PBEsol ΔSCF on r2SCAN+rVV10 geometries run on hydroxylated wurtzite ZnO(10-10) with 3.0 terminal OH, 3.0 bridging OH and 3.0 H2O per nm², surface Zn atom (bonded to 3 O, and to Cl of the adsorbate; 1.6 Å below the adsorbate-free surface's top heavy atom) beside reacted SiMe3Cl (split into C3H10OSi (with OH from the slab, with no bond to the surface) and Cl (on Zn)), adsorbate coverage of 0.75 per nm² (remark: its lab check passed, but had no case like this; its calibration, in a metal, may not carry over; other products may be lower) finished: core-level Zn 2p3/2 binding energy (from the vacuum level of the adsorbate-free surface, calibrated to one measured line) = 1026.14 eV